Calculated properties

[DFT (PBE)] Ru5Si3 (No. 55), [001] axis strained uniaxially by +2.4%: calculated band gap = 0.00 eV
[r2SCAN meta-GGA] InGa4Sb5 (R3m) (remark: doubtful: it includes the strain energy of another functional's geometry): energy of formation = -0.21 eV/atom
[PET-OMAD-S (machine-learned potential)] In4P3N (No. 215): energy of formation = -0.07 eV/atom
[DFT (PBEsol)] AlYPAs (No. 160) (remark: without LO-TO splitting): top optical phonon = 394 cm-1